First-principles data

C$_{10}$H$_8$BrN$_3$O$_2$ (P2$_1$/m, monoclinic), +2% biaxial strain in the (001) plane, other dimensions held | GW (G₀W₀@r²SCAN) | theoretical band-gap energy: 5.04 eV
SrHg$_2$InBi (C2/m, monoclinic), +1% biaxial strain in the (010) plane | DFT (r2SCAN) | longest center-to-vertex distance in the Sr coordination polyhedron: 3.937 Å | (010) out-of-plane strain: -1.177 %
NbFe$_3$Te$_4$ (P-43m, cubic) | hybrid DFT (HSE06) (remark: doubtful: it includes the strain energy of another functional's geometry) | E$_{form}$: -0.34 eV/atom
zinc-blende SiGe, +1% uniaxial strain along [001] | rSCAN | orientationally averaged effective hole mass (harmonic average): 0.160 m_e | E$_{strained}$ − E$_{unstrained}$: 0.801 meV atom⁻¹ | σ (uniaxial, tension positive): 1.233 GPa